First-principles data

Sr2MnO3 (Immm, No. 71), uniaxially strained by -0.5% along [010]
functional: HSE
calculated band gap: 0.00 eV

Zn6S3Te2Se (C2)
functional: GGA-PBEsol
conduction-band effective mass: 0.13 m0

Ga2AlAs3 (P-3m1, No. 164)
functional: GGA-PBEsol
remark: without LO-TO splitting
top zone-centre optical mode: 217 cm-1

Y3Ru2In (P4/mmm, No. 123)
functional: GGA-PBEsol
V/N: 21.2 Å^3/atom

In3AlGa3SbAs6 (Cm, No. 8)
functional: r²SCAN
ρ: 5.274 g cm⁻³
⟨d_NN⟩: 2.513 angstrom
cell length a: 18.30 angstrom
unit-cell parameter b: 4.182 angstrom
c-axis length: 10.21 angstrom
β angle of the conventional unit cell: 111.9 degrees

CaBi2HfO6 (R3, No. 146)
functional: r2SCAN+rVV10
E_f: -2.47 eV/atom

NbCo2Cu (Fm-3m), -1.5% biaxial strain in the (001) plane
functional: GGA-PBEsol
lowest zone-centre optic mode frequency (negative when imaginary): 203.4 cm-1

NaIr2 (Fd-3m, No. 227), constrained to the NaPt2 lattice
functional: vdW-DF3-opt1
D(E) averaged from about 0.2 eV below to about 0.2 eV above E_F: 1.897 states/eV per atom

SnGe4Se4Te (R3m, No. 160)
functional: LDA
calculated band gap: 0.17 eV

W2Zr2S7Se (P3m1, No. 156), constrained to the W2Mo2S7Se lattice
functional: HSE06+D3(BJ)
D(E) averaged from about 0.4 eV below to about 0.4 eV above E_F: 0.245 states/eV per atom

In2GaAlSe4 (C2, No. 5), +4.5% (001) biaxial strain, out-of-plane dimension fixed
functional: GLLB-SC
calculated band gap: 2.57 eV

CaCd3Al (I4mm, No. 107), under an applied pressure of 2 GPa
functional: r²SCAN
V/N: 23.1 Å^3/atom

AuSiAs (R3m, No. 160), uniaxially strained by -1.5% along [11-20]
functional: r2SCAN+SOC
calculated band gap: 0.67 eV

Ga2IBr3 (Cm, No. 8)
functional: rVV10
conduction-band effective mass: 0.31 m0

CaRh3Sn2 (P6mm, No. 183)
functional: GGA-PBEsol
ρλ figure of merit for c-axis transport: 5.665 10⁻¹⁶ Ω m²
polycrystalline Poisson's ratio ν (Hill average): 0.276
longitudinal sound velocity v_l (polycrystalline): 4.970 km/s
transverse acoustic velocity v_T in polycrystalline form: 2.766 km/s
Debye temperature from elastic wave velocities: 340.3 K

FrKF2 (R-3m, No. 166)
functional: GGA-PBEsol
ε_s: 9.1

Ba2TaNO3 (Cmcm, No. 63)
functional: GGA-PBEsol
E_f: -2.59 eV/atom

Ta2Ru2IrCo3 (C2/m, No. 12)
functional: GGA-PBEsol
E_f: -0.27 eV/atom

Cu2Au2Ag (C2/c, No. 15), -0.75% (001) biaxial strain
functional: PET-OMat-S (machine-learned potential)
lowest zone-centre optic mode frequency (negative when imaginary): 30.96 cm-1

HfTa2Nb3C6 (P4mm, No. 99)
functional: HSE
calculated band gap: 0.00 eV

InAl2PAs2 (P3m1, No. 156), uniaxially strained by +2% along [0001]
functional: DD-PBE0
calculated direct gap E_g,dir: 1.307 eV

Fr2AsOClF4 (I4mm, No. 107)
functional: r²SCAN
conduction-band effective mass: 0.93 m0

Nb4B2SnTe (P-6m2, No. 187), uniaxially strained by +1.2% along [11-20]
functional: GGA-PBEsol
lowest zone-centre optic mode frequency (negative when imaginary): 89.30 cm-1

InAl2P3 (I-4m2)
functional: GLLB-SC
calculated band gap: 2.73 eV